Simulation summary

We ran rev-vdW-DF2 on r²SCAN+rVV10 geometries on one NH3 molecule in normal-density SiO$_2$ continuous random network generated by bond switching (at one supercell's bottleneck, ringed by 7 Si and 7 O atoms and centred 2.33 Å from the nearest atom of the empty host, with a closest H–O contact of 1.99 Å) (remark: not checked against measurements; the glass is a bond-switching model) and found that its overall permeation barrier along the optimal minimum-energy path (MEP) through the glass, referenced to the isolated gas species is 0.58 eV and its diffusion barrier (highest point on the lowest-barrier path through the glass, relative to the lowest-energy site) is 1.35 eV.